First-principles data

Formula, Symmetry, Case, Method, Remark, Result
tetragonal Al4InAg3La2, P-4m2, "Cd substituting for Ag (Cd_Ag) (5-fold site), substituted fraction x = 1/12", r2SCAN meta-GGA, -, lattice parameter a 4.458 Å; cell length c 11.05 Å; average distance from the impurity site to the 5 nearest atoms 2.701 Å; change in cell volume per atom 0.524 %
Sc4TeSe, P1, -, DFT (PBEsol), -, lattice parameter a 8.418 Å; b 8.177 Å; cell length c 8.420 Å
triclinic Cd2HgSSe2, P1, -, HSE06 hybrid DFT, -, lattice parameter a 14.23 Å; b 4.293 Å; cell length c 6.065 Å; D_calc 6.098 g/cc; average nearest-neighbour interatomic distance 2.591 Å; average distance between Cd and its 4 nearest neighbours 2.621 Å
CuInTe2, I-42d, "Pb substituting for In, 1 in 8", r2SCAN meta-GGA, "doubtful: the k-mesh, or the interpolation on it, may be too coarse", lattice parameter a 6.294 Å; cell length c 12.43 Å
cubic AlNiCoNb, F-43m, -, DFT (PBEsol), -, lattice parameter a 5.907 Å
monoclinic Zn3SeTe2, Cc, -, HSE06 hybrid DFT, -, "lattice parameter a 7.344 Å; b 12.72 Å; cell length c 7.340 Å; D_calc 5.446 g/cc; average nearest-neighbour interatomic distance 2.539 Å; ∠(a, c) of the conventional cell 109.4 degrees"
BaCaLa, P4/nmm, -, r2SCAN meta-GGA, -, lattice parameter a 4.029 Å; cell length c 17.71 Å
monoclinic FeAuBaF6, C2, -, HSE06 hybrid DFT, doubtful: two programs disagree under PBEsol, lattice parameter a 5.926 Å; b 10.25 Å; cell length c 5.252 Å; D_calc 5.247 g/cc; average nearest-neighbour interatomic distance 2.073 Å; average distance between Fe and its 6 nearest neighbours 1.947 Å
monoclinic Mn3As, P21/m, -, r2SCAN meta-GGA, doubtful, lattice parameter a 3.779 Å; b 3.778 Å; cell length c 8.495 Å
rhombohedral Bi4SnLa8Te3, R-3m, "Mo substituting for Bi (Mo_Bi) (site 1 of 2), substituted fraction x = 1/8", r2SCAN meta-GGA, -, lattice parameter a 9.301 Å; cell length c 22.76 Å; average distance from the impurity site to the 6 nearest atoms 3.028 Å; change in cell volume per atom -0.830 %
cubic CuAu3, Pm-3m, "Hg substituting for Au (Hg_Au), dopant: Hg, 16.7%", r2SCAN meta-GGA, -, lattice parameter a 4.045 Å; average distance from the impurity site to the 12 nearest atoms 2.861 Å; change in cell volume per atom 2.556 %
K4AuCuAs2, C2/m, "Cs substituting for K, 1 in 16", r2SCAN meta-GGA, -, lattice parameter a 7.671 Å; b 10.06 Å; cell length c 6.002 Å; average distance from the impurity site to the 15 nearest atoms 3.737 Å; change in cell volume per atom 1.843 %
tetragonal BiLa7Sb2N2, I4/mmm, "F substituting for N (F_N), dopant: F, 10%", r2SCAN meta-GGA, -, lattice parameter a 5.031 Å; cell length c 26.92 Å; average distance from the impurity site to the 6 nearest atoms 2.652 Å; change in cell volume per atom -0.222 %
rhombohedral LaAlO3, R-3c, "Pb substituting for Al, 25% Pb", r2SCAN meta-GGA, -, lattice parameter a 5.520 Å; cell length c 14.13 Å; average distance from the impurity site to the 6 nearest atoms 2.279 Å; change in cell volume per atom 13.95 %
monoclinic AlAg5, Cm, "Sn substituting for Al (Sn_Al), substituted fraction x = 1/6", r2SCAN meta-GGA, -, lattice parameter a 10.65 Å; b 2.935 Å; cell length c 6.837 Å; average distance from the impurity site to the 12 nearest atoms 2.928 Å; change in cell volume per atom 1.406 %
trigonal Co7Rh4Ru3, P3m1, "Cu substituting for Rh (Cu_Rh) (site 4 of 4), dopant: Cu, 8.33%", r2SCAN meta-GGA, -, lattice parameter a 2.623 Å; cell length c 28.97 Å; average distance from the impurity site to the 12 nearest atoms 2.621 Å; change in cell volume per atom -0.444 %
HfFePd6, P63/mmc, "Co substituting for Pd (site 2 of 2), 1 in 24", r2SCAN meta-GGA, -, lattice parameter a 5.568 Å; cell length c 8.997 Å; average distance from the impurity site to the 12 nearest atoms 2.744 Å; change in cell volume per atom -0.584 %
Ta2Te3, -, nanosheet, r2SCAN meta-GGA, -, lattice parameter a 3.571 Å; b 10.34 Å; thickness t measured between outermost atomic centres 4.093 Å
TaWC, P-3m1, "Nb substituting for Ta (site 2 of 2), 25% Nb", r2SCAN meta-GGA, -, lattice parameter a 3.086 Å; cell length c 19.15 Å; average distance from the impurity site to the 3 nearest atoms 2.187 Å; change in cell volume per atom 0.277 %
rhombohedral GaNiRu2Sc4, R-3m, "Al substituting for Ga (Al_Ga), substituted fraction x = 1/4", r2SCAN meta-GGA, -, lattice parameter a 4.548 Å; cell length c 22.36 Å; average distance from the impurity site to the 14 nearest atoms 2.992 Å; change in cell volume per atom 0.208 %
orthorhombic In5PAs2Sb2, Imm2, -, r2SCAN meta-GGA, -, lattice parameter a 4.417 Å; b 22.06 Å; cell length c 6.245 Å
orthorhombic TiHfGe2O8, Pmmm, "S substituting for O (S_O) (next to 1 Ge and 2 Ti), dopant: S, 6.25%", HSE06 hybrid DFT, -, lattice parameter a 3.001 Å; b 6.683 Å; cell length c 6.526 Å; average distance from the impurity site to the 3 nearest atoms 2.225 Å; change in cell volume per atom 4.900 %
MoWSSe3, -, nanosheet, HSE06 hybrid DFT, -, lattice parameter a 3.254 Å; b 5.629 Å; thickness t measured between outermost atomic centres 3.360 Å
HfPtTe4, P-3m1, -, r2SCAN+rVV10, -, lattice parameter a 3.989 Å; cell length c 12.36 Å